First-principles data

Formula; Space group; Case; Method; Aluminum-27 nuclear quadrupole coupling eQV_zz/h [MHz]; Atomic spin population (Voronoi partitioning) [electrons]
alpha-Al2O3; R-3c; Zr on Al's site next to Zr on Al's site, charge +1, spin 1/2, about D3 symmetry, nucleus: Al with 6 O at 1.84 to 1.97 Å, 3.27 Å from the atom with the most spin, mean of 6 alike; r2SCAN on HSE06 geometries; 2.29; 0.000
wurtzite AlN; P6₃mc, No. 186; Al-site Ni, charge -1, spin 1, about Cs symmetry, nucleus: Al with 4 N at 1.84 to 1.91 Å, 3.09 Å from the atom with the most spin, mean of 2 alike; DD-PBE0 on HSE06 geometries; -4.55; 0.003